1. Pt2Ni8Ga [C2/m], (001) surface, 10.9 Å film: DFT-HSE06 theoretical band gap 0.00 eV
2. trigonal Ag2 Sr1 Te2 [P-3m1]: DFT-HSE06 theoretical band gap 1.72 eV
3. tetragonal Hg1 Mg1 Te2 [I-42d]: r2SCAN+D3(BJ) theoretical band gap 1.30 eV
4. Ag2 In1 Sr2, (101)-oriented slab, roughly 9 angstroms thick, using the ordered phase's crystallographic axes, outermost strontium atoms replaced by barium: HISS theoretical band gap 0.00 eV
5. tetragonal Cr3 V1 W2 [P4/mmm], (101) facet, film thickness 11.2 Å: DFT-HSE06 theoretical band gap 0.00 eV
6. trigonal Au1 Cu1 Sn2 [P-3m1], (10-10) facet, film thickness 11.0 Å: DFT-HSE06 theoretical band gap 0.00 eV
7. InGa3PAs3 [P1], (010) surface, 8.1 Å film: DFT-HSE06 theoretical band gap 1.74 eV
8. orthorhombic Bi2 O5 Sr2 [Pnma]: DFT (LDA) theoretical band gap 2.22 eV
9. tetragonal Ca5 Mg4 Y1 [P4/mmm], (110) facet, film thickness 5.5 Å: HSEsol theoretical band gap 0.00 eV
10. tetragonal Ag1 Cu1 Y3 Zn1 [I4/mmm]: DFT-HSE06 theoretical band gap 0.00 eV
11. trigonal Co2 Ni1 Te6 [P-31m], two-dimensional (2D) nanosheet, 2-layer stack: DFT (LDA) theoretical band gap 0.00 eV
12. Cr1 I6 Li1 Rb2, (10-10)-oriented slab, film thickness ~14 Å, plane indexed on the ordered lattice: SOGGA theoretical band gap 1.20 eV